Computed values

- Ga-doped PtSi(110)/Si(111) interface (Ga on Si site), areal density 1.3 × 10¹⁴ cm⁻²: hybrid DFT (HSE06) (remark: an idealized interface; the same calculation in r2SCAN failed its lab check) E(Si site, interior of Si) − E(main interface site) 1.48 eV, ΔE (substituting for Si in Si atomic layer 3, relative to the main interface site) 1.14 eV, energy with respect to the main interfacial site when replacing silicon in the first atomic layer of PtSi 0.00 eV, dopant energy on the Si sublattice deep inside PtSi, relative to the primary interface site 0.12 eV
- PdSn contact to β-Ga2O3 (100): r2SCAN with HSE06 band edges (remark: this method failed its lab check) Schottky barrier Φn 0.52 eV, Schottky barrier Φp 3.66 eV
- Al2O3 (100) [C2/m] on InSe (0001) [R3m]: r2SCAN+rVV10 work per unit area to separate the interface into two free surfaces 0.26 J m⁻², minimum atom–atom distance between film and substrate 3.18 angstrom, interfacial dipole energy 0.05 eV
- Cs2PtCl6 (111) [Fm-3m] on NaYS2 (0001) [R-3m]: r2SCAN+rVV10 work per unit area to separate the interface into two free surfaces 0.59 J m⁻², minimum atom–atom distance between film and substrate 2.81 angstrom, interfacial dipole energy 1.12 eV
- Ga contact to InAs (001): DFT (r2SCAN) interfacial energy σ 0.36 J m⁻²
- InN (11-20) [P6_3mc] on SnO (001) [P4/nmm]: r2SCAN+rVV10 work per unit area to separate the interface into two free surfaces 0.63 J m⁻², minimum atom–atom distance between film and substrate 2.20 angstrom, interfacial dipole energy 0.47 eV
- AgZn contact to diamond (111): r2SCAN with HSE06 band edges (remark: this method failed its lab check) Schottky barrier Φn 4.23 eV, Schottky barrier Φp 1.06 eV
- AlAs (110) [F-43m] on Si (110) [Fd-3m]: r2SCAN+rVV10 reversible work per unit area to separate the interface into two free surfaces 2.56 J m⁻², d_min across the interface 2.37 angstrom, dipole at the interface -0.52 eV